First-principles data

Compound & Space group & System & Functional & Distance between Ir and its nearest neighbor N in the +3 charge state [Å] & off-center distance of the Ir dopant, charge state +3 [Å] & Distance between Ir and its nearest neighbor N in the +2 charge state [Å] & off-center distance of the Ir dopant, charge state +2 [Å] & Distance between Ir and its nearest neighbor N in the -1 charge state [Å] & off-center distance of the Ir dopant, charge state -1 [Å] \\
\hline
ScAl7N8 & Cm & Ir on Sc's site, an ordered alloy & r2SCAN meta-GGA & 1.88 & 0.08 & 1.92 & 0.12 & 2.08 & 0.27 \\